First-principles data

With r2SCAN, we obtain for Ga4InAu [C2/m, #12] a ΔH_f of -0.02 eV per atom.

With r2SCAN, we obtain for MgB2O4 [C2/c, #15] an elastic modulus c11 of 321 GPa, an elastic modulus c12 of 74.5 GPa, an elastic modulus c13 of 79.9 GPa, an elastic modulus c22 of 257 GPa, an elastic modulus c23 of 134 GPa and an elastic modulus c33 of 417 GPa.

With r2SCAN, we obtain for Sn6NiBa2 [P-3m1, #164] a shear elastic modulus of 18.8 GPa, a tensile modulus of 47.3 GPa, a Poisson's coefficient ν of 0.26, a density ρ of 6.60 g/cc, a bulk modulus (K) of 30.4 GPa and an elastic anisotropy index Aᵁ of 0.47.

With r2SCAN, we obtain for Ag3NaCs4F12 [I4/mmm, #139] an energy separation to the next valence band of the same spin of 0.24 eV.

With r2SCAN, we obtain for AgLiF5 [I-4, #82] a L* value of 70, a colour parameter a* of 0.00, a color parameter b* of 4 and a C* (CIELAB color) of 4.

Calculations on Y2Br2Cl [C2/m] with r2SCAN+rVV10 shifted to the HSE06 gap yield a n(0) of 2.76, a high-frequency dielectric constant of 7.61, a n at 589 nm of 3.05, a birefringence in the long-wavelength limit of 0.234, a birefringence (λ = 589 nm) of 1.832 and an energy at which direct absorption first reaches 1 per micrometre of 1.31 eV.

Calculations on CoTaB [Pmmn, #59] with r2SCAN yield an average Bader charge of Ta of 1.47 e, an average Bader charge of Co of -0.30 e and an average Bader charge of B of -1.17 e.

With r2SCAN, we obtain for Al3IrNi2Ti3 [P-62m, #189] a L* value of 79, a colour parameter a* of -2, a color parameter b* of 4 and a C* (CIELAB color) of 4.